* fully strained Si<sub>0.5</sub>Ge<sub>0.5</sub> epilayer on (001)-oriented silicon, Ge atom (bonded to 3 Si at 2.38 to 2.40 Å and 1 Ge at 2.43 Å; 3.8 Å from the defect's centre; 0.7 Å into the Si0.5Ge0.5 from the interface) at a Ge vacancy (charge 0; 3.5 Å into the Si0.5Ge0.5 from the interface) in a stack: PBEsol ΔSCF on HSE06 geometries (remark: atoms' shifts narrowly missed their lab check; one small model of the interface) Ge 2p core-level shift relative to the mean binding energy inside defect-free Si<sub>0.5</sub>Ge<sub>0.5</sub> -0.14 eV, initial-state term of the Ge 2p XPS chemical shift, measured from the mean peak position within the Si<sub>0.5</sub>Ge<sub>0.5</sub> layer of the defect-free model -0.10 eV, core-hole relaxation part of the Ge 2p chemical shift with respect to the mean line inside the defect-free Si<sub>0.5</sub>Ge<sub>0.5</sub> -0.04 eV
* HfZrO4 (P21), interstitial Li, an ordered alloy: HSE06 hybrid DFT (remark: the carriers may be the host's own; a lower state may be missing; this method missed its lab check on levels) full width at half maximum of the emission band at room temperature for hole capture at charge 0 0.66 eV